DFT results

formula	space group	case	method	remark	result
penetration of atomic fluorine into the silicon-terminated (111) surface of CoSi₂	-	F_ads → F_sub for the weakest-bound of 2 adatoms per cell (4.0 atoms nm⁻²), minimum-energy sites, subsurface site taken within the first 2.58 Å, coadsorbates staying on the surface	BEEF-vdW + harmonic transition-state theory on rescaled rev-vdW-DF2 geometries and vibrations	not checked against measurements; the thin clean slab is slightly more stable with its upper planes slid	log₁₀ rate constant (s⁻¹) at 200 °C -35.9; log₁₀ rate constant (s⁻¹) at 300 °C -27.5; log₁₀ rate constant (s⁻¹) at 400 °C -21.6
Ag	Fm3̄m, cubic	isolated 3.08 nm thick (111) slab, conduction along [12̄1] at 300 K, 13 atomic planes thick	RPBE on rescaled r2SCAN geometries	not checked against measurements	Sharvin conductance per unit width with E_F shifted by -0.2 eV 32.3 G₀/nm; Sharvin conductance per unit width with E_F shifted by -0.1 eV 32.5 G₀/nm; Sharvin conductance per unit width with E_F shifted by +0.1 eV 33.0 G₀/nm; Sharvin conductance per unit width with E_F shifted by +0.2 eV 33.3 G₀/nm
hydroxylated α-quartz SiO₂(0001) (9.7 geminal silanols/nm²)	-	etch step (*O)2Si(OH)2 + H2O(g) + NH3(g) → (*O)Si(OH)3 + *OH + NH3(g) (H2O breaking the Si-O back bond, with NH3 as the proton's relay), 1.44 nm² surface cell	HSE06-D3(BJ)//r2SCAN+rVV10 with a CCSD(T) cluster correction	not checked against measurements	simultaneous adsorption energy of both reactant molecules (below zero when bound) -1.04 eV; ΔE (separated reactants → separated products) 0.64 eV; ΔE_rxn from isolated reactants to adsorbed products (before desorption) 0.28 eV
amorphous TiO2 with 4.1 OH per nm²	-	reaction O-[C3H9Si]* + HfCl4 → O-HfCl3* + [C3H9Si]Cl at a full inhibitor layer of (dimethylamino)trimethylsilane (bound by SiMe3(NMe2) + H* → SiC3H9* + C2H7N; 3.4 per nm²), 1.46 nm² cell	r2SCAN+rVV10	not checked against measurements; one patch of a glass that a learned potential made; the top may be a constrained point on the way into the layer	transition-state energy relative to the separated reactants -0.02 eV
bare Cu(111)	-	reaction C2H5S* → C2H4 + SH* at a full inhibitor layer of ethanethiol (bound by EtSH → C2H5S* + ½ H2; 6.1 per nm²), 1.48 nm² cell	transition-state theory on optB88-vdW//r2SCAN+rVV10	r2SCAN+rVV10 missed its lab check on layers' densities and losses; with estimated vibrations	log10(r_net / s⁻¹) per site at 150 °C, competing reactions neglected -5.0; log10(r_net / s⁻¹) per site at 250 °C, competing reactions neglected -1.5; log10(r_net / s⁻¹) per site at 350 °C, competing reactions neglected 0.8; log10(r_net / s⁻¹) per site at 450 °C, competing reactions neglected 2.6
an isolated pair of neutral Se and Sr atoms	-	lowest electronic state found, spin-unrestricted	scalar-relativistic MP2	unlike r2SCAN's	N↑ − N↓ at 1.2 Å separation 0.00; N↑ − N↓ at 1.3 Å separation 0.00
Bi_4 cluster supported on a WSe₂ monolayer	-	before reaction with the surface	r2SCAN+rVV10	this method missed its lab check	energy of the heaped or upright form less the flat-lying form -1.56 eV
dissociative electron ionisation of an isolated ReBr molecule into Re⁺, neutral Br and 2 outgoing electrons	-	-	r2SCAN-D4//ωB97X-D3(BJ)	not checked against measurements; a ground state's spin is unsure	thermodynamic threshold energy at 0 K 10.52 eV
gaseous PtO2⁻	-	doublet, anion of: platinum dioxide	ωB97X-D3(BJ)	-	distance between the central Pt atom and a coordinating O atom 1.750 Å; O–Pt–O interatomic angle 170 deg
initially pristine wurtzite ZnO(101̄0) with HF adsorbed at 1.5 nm⁻²	-	removal of one surface atom as H2O(g), 1.34 nm² surface cell	r2SCAN+rVV10	not checked against measurements; an upper bound	energy of removal at the most favourable site found, using surface ligands where any are needed 2.11 eV
electron attachment to an isolated BF(OH) molecule with dissociation into neutral BF and the OH⁻ anion	-	-	B2GP-PLYP-D3(BJ)//ωB97X-D3(BJ)	not checked against measurements	thermodynamic threshold energy at 0 K 2.36 eV
beta-Si3N4	P63/m	S on N's site, on the N site with 3 Si neighbours at a mean 1.73 Å, net spin 1 μB at charge 0 and 0 μB at charge -1	HISS	one charge is never the lowest (negative U); such values missed their lab check	lattice relaxation energy in charge state 0, starting from the relaxed structure of charge state -1 1.36 eV; Huang–Rhys factor for lattice relaxation after the charge-state change -1 → 0, evaluated in charge state 0 29; effective phonon energy ħΩ in charge state 0, along the 0/-1 configuration coordinate 43 meV; lattice relaxation energy in charge state -1, starting from the relaxed structure of charge state 0 1.47 eV; Huang–Rhys factor for lattice relaxation after the charge-state change 0 → -1, evaluated in charge state -1 28; effective phonon energy ħΩ in charge state -1, along the 0/-1 configuration coordinate 48 meV